We ran r2SCAN on C2CrTi (P6_3/mmc) and found that its formation enthalpy is -0.43 eV per atom.